ZnBi2O6 (P42/mnm), +2% biaxial strain in the (001) plane
functional: DFT (PBE)
strain component in the direction normal to (001): -1.444 %

BaFe₂PbO₆ (P4/mmm), (001) in-plane biaxial strain of -0.8%
functional: DFT (PBEsol)
strain component in the direction normal to (001): 0.740 %

Pd₅InAs (P4/mmm), (001) in-plane biaxial strain of +1%
functional: DFT (PBE)
strain component in the direction normal to (001): -1.000 %

MnFe₂Ga (I4/mmm), (001) in-plane biaxial strain of +1.5%
functional: DFT (PBEsol)
strain component in the direction normal to (001): -1.428 %

AuCuSn8 (C222), +0.5% biaxial strain in the (001) plane
functional: DFT (PBE)
remark: doubtful
strain component in the direction normal to (001): -0.380 %

Gd2SiMoO8 (I-4), +0.75% biaxial strain in the (001) plane
functional: DFT (PBEsol)
strain component in the direction normal to (001): -0.631 %

NaLi2CuO2 (I4mm), +3% biaxial strain in the (001) plane
functional: DFT (PBEsol)
strain component in the direction normal to (001): -2.221 %

AgTlI2 (I4/mcm), -0.5% biaxial strain in the (001) plane
functional: DFT (PBEsol)
strain component in the direction normal to (001): 0.460 %

V2Al5 (P4/mbm), +0.5% biaxial strain in the (001) plane
functional: DFT (PBEsol)
strain component in the direction normal to (001): -0.165 %

Pb₂AlNbO₆ (P4/mmm), (001) in-plane biaxial strain of -1%
functional: DFT (PBE)
strain component in the direction normal to (001): 0.900 %

LiLaTiO4 (P4/nmm), -2.25% biaxial strain in the (001) plane
functional: DFT (PBE)
strain component in the direction normal to (001): 3.594 %

Ti3MoRuCo (P4mm), -0.5% biaxial strain in the (001) plane
functional: DFT (PBE)
strain component in the direction normal to (001): 0.351 %

ordered Mg₀.₅Zn₀.₅F₂ (P-42₁m), (001) in-plane biaxial strain of -1%
functional: DFT (PBE)
strain component in the direction normal to (001): 0.829 %

OsAl₂ (I4/mmm), (001) in-plane biaxial strain of -1.6%
functional: DFT (PBE)
strain component in the direction normal to (001): 1.198 %

Zr₂CrB₂ (P4/mbm), (001) in-plane biaxial strain of +3%
functional: DFT (PBE)
remark: not the ground state
strain component in the direction normal to (001): -1.775 %

MgZn₂O₃ (I-4m2), (001) in-plane biaxial strain of -2.4%
functional: DFT (PBEsol)
strain component in the direction normal to (001): 3.612 %